Q: What does LAK on r2SCAN geometries give for an O atom (bonded to 3 Ga and 1 Zn; 3.31 Å from the defect) at an O vacancy (charge 0; the missing O was bonded to 2 In and 1 Ga; nearest metals Ga at 1.6 Å, In at 1.8 Å, In at 2.4 Å, Ga at 3.3 Å and Zn at 3.4 Å) in non-crystalline InGaZnO₄ formed by cooling at 3 kelvin per picosecond (remark: such values missed their lab check; a learned potential made the glass)?
A: The ¹⁷O quadrupolar coupling constant C_Q is 2.73 MHz.